Q: What does PBE give for Pb₆S₃SeTe₂ in P2/m (under biaxial strain of +1.5% in the (001) plane)?
A: The longest S–neighbour distance in the first coordination sphere is 3.135 Å and the relative change in the (001) interplanar spacing is -1.561 %.

Task: estimate the RPBE result for the Fe-Cu-Ni compound Fe₂CuNi₅ in Pmmm (under biaxial strain of +0.5% in the (001) plane).
Answer: net spin moment 1.13 μB per atom

Q: What does PET-OMat-S (machine-learned potential) give for B20 NiSi?
A: The E_f is -0.40 eV per atom.
Measurements on NiSi (Pnma) find a formation enthalpy of -20.5 kcal/mol, or -0.444 eV/atom (298 K, listed as formation energy).

Task: estimate the PET-MAD-S 1.6 (machine-learned potential) result for Ga2NP in P3m1.
Answer: E_f -0.33 eV per atom